First-principles data

O₄VW (space group No. 65) was studied in DFT (PBE), where its enthalpy of formation equals -2.15 eV atom⁻¹.
Within r2SCAN meta-GGA, GaInS₆Y₂ (space group No. 187) is found to have a cell volume per atom of 23.7 Å³ per atom.
Within DFT (PBE), B₂Ba₃N₄ (space group No. 19) (+2.4% biaxial strain in the (001) plane) is found to have a theoretical band gap of 2.64 eV.
Within LDA+SOC, a freestanding sheet of PtSSe (+1% biaxial strain in its plane) (remark: doubtful) is found to have a valence band maximum below the vacuum level of 6.37 eV.
Within DFT (PBEsol), HfO₆Sr₂Ti (space group No. 87) (+0.8% biaxial strain in the (110) plane) is found to have a cell volume per atom of 12.8 Å³ per atom.
Al₃B₅Si (space group No. 38) was studied in PET-MAD-S 1.6 (machine-learned potential), where its polycrystalline shear modulus in the Voigt-Reuss-Hill approximation equals 80.42 GPa and its E_Hill equals 206.9 GPa.
Within WC, MoN₂Ru (space group No. 166) is found to have a density of electronic states g(E) within roughly 0.2 eV on either side of the Fermi level of 0.685 states/eV per atom and a Fermi velocity averaged over the Fermi surface of 4.664 10⁵ m/s.
In the lab, unstrained AgBr (Fm-3m) shows a hole mass of 1.1 m_e. Within PW91, rocksalt AgBr (space group No. 225) (-1% biaxial strain in the (111) plane) (remark: doubtful) is found to have a hole effective mass mh* harmonically averaged over directions of 0.567 m₀.
Within PBE+D3(BJ), InS (space group C2/m) is found to have a K0 of 37 GPa.
Within SevenNet-l3i5 (machine-learned potential), Ba₄Cl₃Mg₂P₃ (space group No. 12) is found to have a cell volume per atom of 31.7 Å³ per atom.
Within SCAN, BiInNiZn (space group No. 156) (+0.5% biaxial strain in the (0001) plane) is found to have a density of electronic states g(E) within roughly 0.2 eV on either side of the Fermi level of 0.374 states/eV per atom and a Fermi velocity averaged over the Fermi surface of 8.182 10⁵ m/s.
Cl₂I₂Ta (space group No. 71) (+2.25% shear strain between [010] and [100]) was studied in r2SCAN+D3(BJ), where its elastic strain energy equals 0.379 meV per atom and its τ equals 0.169 GPa.
AlAsIn₂Sb₂ (space group No. 44) (-4.5% biaxial strain in the (001) plane) was studied in SevenNet-0 (machine-learned potential), where its cell volume per atom equals 30.5 Å³ per atom.
Within LAK, MgSe₂Zn (space group No. 115) (-0.5% biaxial strain in the (100) plane) is found to have a CBM effective mass of 0.19 m₀.
Cd₃O₄Sr (space group No. 221) was studied in DFT (PBEsol) (remark: doubtful), where its density of electronic states g(E) within roughly 0.2 eV on either side of the Fermi level equals 0.032 states/eV per atom.
A sheet of CdI2 was studied in rSCAN, where its enthalpy of formation equals -0.87 eV atom⁻¹.
Within DFT (PBEsol), Pt₃Sn₂Zn₃ (space group No. 25) is found to have a density of electronic states g(E) within roughly 0.2 eV on either side of the Fermi level of 0.346 states/eV per atom.
Within MACE-MPA-0 (machine-learned potential), Cd₂MgO₅Zn₂ (space group No. 160) is found to have a lowest Γ-point phonon frequency excluding acoustic modes (imaginary reported as negative) of 32.26 cm^-1.
Within WC, WMoCo2Al4 (space group Pmm2) (remark: not the ground state) is found to have a magnetization M of 0.12 μB per atom.
Within RPBE, Cs₂F₆NiTl (space group No. 225) is found to have a cell volume per atom of 19.9 Å³ per atom.
antiferrodistortive O₃SrTi (+1% uniaxial strain along [001]) was studied in DFT (PBEsol), where its lowest Γ-point phonon frequency excluding acoustic modes (imaginary reported as negative) equals -133.4 cm^-1.
Within DFT (PBE), CoMoNiSi₆ (space group No. 44) is found to have a density of electronic states g(E) within roughly 0.2 eV on either side of the Fermi level of 0.295 states/eV per atom.
BiILaNa (space group No. 123) was studied in DFT (PBEsol) (remark: doubtful: the gap is so narrow that the bands may be crossed or inverted), where its theoretical band gap equals 0.03 eV.
Within DFT (PBE), HgZnSSe (space group R3m) (+3% biaxial strain in the (0001) plane, other dimensions held) is found to have an elastic strain energy of 13.34 meV per atom and an average in-plane stress (tensile positive) of 2.927 GPa.
Within DFT (PBE), rock-salt ZrN (space group Fm-3m) (+1% uniaxial strain along [110]) is found to have a density of electronic states g(E) within roughly 0.2 eV on either side of the Fermi level of 0.327 states/eV per atom and a Fermi velocity averaged over the Fermi surface of 10.25 10⁵ m/s.
Within DFT (PBEsol), In₃N₄Sc (space group No. 8) (+1.6% biaxial strain in the (001) plane) (remark: doubtful) is found to have a hole effective mass mh* harmonically averaged over directions of 0.334 m₀.
C₃Ta₂V (space group No. 71) (-2.4% biaxial strain in the (001) plane) was studied in MACE-MPA-0 (machine-learned potential), where its cell volume per atom equals 10.3 Å³ per atom.
Within HSE06@PBE, BaHf₂O₆Sr (space group No. 123) (+1.5% biaxial strain in the (110) plane) is found to have a theoretical band gap of 5.28 eV.
Within DFT (PBEsol), Ga₂MoSc (space group No. 25) (+2% biaxial strain in the (001) plane) is found to have a cell volume per atom of 17.1 Å³ per atom.
Within DFT (PBEsol), CGeSi₂ (space group No. 6) (at 3 GPa) is found to have a unit-cell edge length a of 5.729 angstrom, a b-axis lattice constant of 3.429 angstrom, a cell parameter along the c axis of 6.089 angstrom, a density of 3.909 g/cm3, a mean nearest-neighbour distance of 2.037 angstrom and a distance from silicon to the closest atom in its first coordination shell of 1.904 angstrom.
Within DFT (PBE), Al₃Ga₂InN₆ (space group No. 8) (at 16 GPa) is found to have a CBM effective mass of 0.25 m₀.
A freestanding sheet of Hf₂S₁₀Ti₂Zr was studied in revPBE, where its CBM depth below vacuum equals 5.39 eV.